First-principles data

GaAlO₃ (R32, rhombohedral) by r²SCAN → vibrational frequency with the highest IR intensity 534 cm-1, intensity of the strongest infrared line 1427 km/mol, sum of infrared (IR) band intensities 3887 km/mol, highest LO frequency of the IR-active modes 812 cm-1
Ir₂Si (Pnma, orthorhombic) by PBEsol + SOC → plasma energy ħω_p along a 2.9 eV, ωp (E ∥ b) 3.0 eV, plasma frequency ωp along c 2.1 eV
Dy₃CuSiS₇ (P6₃, hexagonal), T/K = 300 by r²SCAN → cubic anharmonicity of the forces at classical thermal amplitudes as a percentage of the harmonic term 16, percent 4-phonon contribution to τ⁻¹ of heat-carrying phonons 6, percentage of lattice thermal conductivity from wave-like tunnelling 9
C₄H₆O₆Zn (P2₁/c, monoclinic) by r2SCAN and r2SCAN+rVV10 → highest LO frequency of the IR-active modes 3219 cm-1
C14 YMg2 (P63/mmc) by r²SCAN → plasma energy ħω_p along a 3.4 eV, plasma frequency ωp along c 3.1 eV
2H-MoSeS (P63mc) by r2SCAN and r2SCAN+rVV10 (remark: signs depend on the cell's orientation) → ionic contribution to the Pockels coefficient r33 0.46 pm/V, ionic contribution to the Pockels coefficient r51 0.04 pm/V, ionic contribution to the Pockels coefficient r13 0.06 pm/V
farringtonite-type Co3(PO4)2 (P21/c) by r2SCAN+U → shortest P–O bond length 1.53 Å, shortest Co–O bond length 1.98 Å
Na₂MnP₂O₇ (P1̄, triclinic) by r2SCAN+U → one-dimensional r.m.s. amplitude of vibration of sodium atoms at 298 K 0.162 Å, one-dimensional r.m.s. amplitude of vibration of manganese atoms at 298 K 0.090 Å, one-dimensional r.m.s. amplitude of vibration of phosphorus atoms at 298 K 0.085 Å, one-dimensional r.m.s. amplitude of vibration of oxygen atoms at 298 K 0.128 Å